Calculated properties

1. HfZrVN3 in P3m1, +6.75% shear strain between [11-20] and [0001]: LDA (remark: doubtful) mean density of states in a window of roughly ±0.2 eV centred on EF 0.508 states/eV per atom
2. NiPdTi2Si4 in Pm, monoclinic, +2.4% strain applied along the [001] axis: PBE mean density of states in a window of roughly ±0.2 eV centred on EF 0.488 states/eV per atom
3. WVSi4 in C2/m, monoclinic, +3% strain applied along the [010] axis: PBEsol mean density of states in a window of roughly ±0.2 eV centred on EF 0.324 states/eV per atom, strain energy per atom 8.676 meV atom⁻¹, uniaxial stress σ (positive in tension) 7.253 GPa
4. hafnium nitride in Fm-3m, cubic, constrained to the NbN lattice: PBE mean density of states in a window of roughly ±0.2 eV centred on EF 0.274 states/eV per atom, Fermi velocity averaged over the Fermi surface 11.76 10⁵ m/s